Compound  Space group  System  Method  Remark  Result
C  Fd-3m  Hg on C's site, charge +1, spin 3/2, about Td symmetry, nucleus: C with 4 C at 1.49 to 1.56 Å, 1.49 Å from the atom with the most spin, mean of 12 alike  PBEsol on HSE06 geometries  -  carbon-13 contact hyperfine coupling -3.42 MHz; b(¹³C) (where A∥ = a + 2b) 0.80 MHz; Voronoi atomic spin population ρ 0.019 electrons
4H-SiC  -  beryllium incorporated on the silicon sublattice next to sulfur incorporated on the carbon sublattice, 4H polytype, charge +1, spin 1/2, on the hexagonal site of Si and the quasi-cubic site of C, about C1 symmetry, nucleus: C with 4 Si at 1.88 to 1.90 Å, 2.97 Å from the atom with the most spin  r2SCAN on HSE06 geometries  in a test radical the isotropic part was over 25% off the all-electron value  carbon-13 contact hyperfine coupling 15.1 MHz; b(¹³C) (where A∥ = a + 2b) 7.77 MHz